The ligand transfer F* + Ga(NMe2)3 → NMe2* + GaF(NMe2)2, which hands NMe2 to a top In atom (originally bonded to 3 O and 3 F) on fluorinated bixbyite In2O3(111) with 3.4 F/nm² (periodic surface cell, 1.78 nm² in area) was studied in r2SCAN+rVV10, where its r(N-In) at the TS, bond formed equals 2.29 angstrom, its r(Ga-F) at the TS, bond formed equals 2.06 angstrom, its r(Ga-N) at the TS, bond broken equals 2.48 angstrom, its F–In distance at the saddle point, shorter of two bonds broken by the reaction equals 3.13 angstrom, its r‡(F-In), longer of two cleaved bonds equals 4.09 angstrom and its minimum possible magnitude of the TS imaginary frequency equals 62 cm^-1.